Simulation summary

LDA run on Fe2In3 (P-3m1) finished: C13 = 45.20 GPa, C33 = 228.3 GPa, C44 = 46.93 GPa, maximum site-projected spin moment = 2.093 Bohr magnetons, magnetocrystalline anisotropy energy (positive for an easy axis) = 0.014 meV atom⁻¹, E_MCA/V (easy axis positive) = 0.131 MJ/m³
PBEsol run on Rb2InH5 (P4/mmm, no. 123) finished: C13 = 9.84 GPa, C33 = 55.51 GPa, C44 = 13.05 GPa, ν_VRH = 0.221, polycrystalline P-wave velocity = 3.212 km/s, S-wave velocity of the polycrystalline material = 1.922 km/s